First-principles data

[r2SCAN] VHfTaC₃ [I4mm], (100) slab, film thickness 9.4 Å: near-Fermi-level density of states (DOS, window half-width ≈ 0.2 eV) = 0.346 states/eV per atom